amorphous InGaZnO4 (cooled at 270 K/ps), In atom (bonded to 6 O; 3.25 Å from the defect) at an O vacancy (charge 0; the missing O was bonded to 1 In and 2 Zn; nearest metals Zn at 1.4 Å, In at 1.7 Å, Zn at 1.8 Å, In at 3.2 Å and Zn at 3.5 Å) by LAK on r2SCAN geometries (remark: such values missed their lab check, which had only other elements; a learned potential made the glass; the structure isn't a minimum in HSE06) => quadrupole coupling constant C_Q of ¹¹⁵In 145 MHz